Formula, Space group, Case, Functional, Result
Ti2Mn2IrCoGe2, "P-4m2, #115", "Fe on the Co site, substitution level 1/4", BEEF-vdW, density of states within about 0.4 eV of the Fermi level 0.613 states/eV per atom
Sn2Si7C, "R3m, #160", "N on the C site, substitution level 1/4", r²SCAN+SOC, density of states within about 0.4 eV of the Fermi level 0.129 states/eV per atom
ordered W0.5Mo0.5S0.5Te1.5, "Pm, #6", "neutral vacant S site (next to 2 Mo and 1 W), 24 atoms per supercell", r²SCAN+rVV10, density of states within about 0.4 eV of the Fermi level 0.341 states/eV per atom
Mn3Co, "P63/mmc, #194", "Ni on the Mn site, substitution level 1/18", mBEEF, density of states within about 0.4 eV of the Fermi level 1.054 states/eV per atom
NbW2MoS8, P1, "Cr substituting for W (site 1 of 2), 1 in 6", rVV10, density of states within about 0.4 eV of the Fermi level 0.334 states/eV per atom
inverse Heusler Fe2CoAl, -, -, r2SCAN, density of states within about 0.4 eV of the Fermi level 0.771 states/eV per atom; spin polarisation near the Fermi level -55.07 %; largest spin moment on one atom 2.773 μB
Y6Zn3SiGe2, C2/m, -, r²SCAN+D3(BJ), density of states within about 0.4 eV of the Fermi level 0.467 states/eV per atom; energy of mixing from Y2ZnSi and Y2ZnGe in the P4/mmm structure 0.056 meV/atom
MgCu5, "R32, #155", "neutral N at an interstitial site, 24 atoms per supercell", HSE06, density of states within about 0.4 eV of the Fermi level 0.230 states/eV per atom
ZrPtSi, "P63mc, #186", "Ni on the Pt site, substitution level 1/12", r²SCAN+rVV10, density of states within about 0.4 eV of the Fermi level 0.241 states/eV per atom
TaMoRh3Co3, P-6m2, "neutral Co vacancy, 24-atom cell", PBEsol, density of states within about 0.4 eV of the Fermi level 0.904 states/eV per atom; spin polarisation near the Fermi level -6.19 %; net spin moment of the cell 3.144 μB; largest spin moment on one atom 0.458 μB
Ga6PSb5, Pm, -, HSE06, density of states within about 0.4 eV of the Fermi level 0.015 states/eV per atom
ordered MgHf0.5Zr1.5In, "Fmmm, #69", -, MS0, density of states within about 0.4 eV of the Fermi level 0.784 states/eV per atom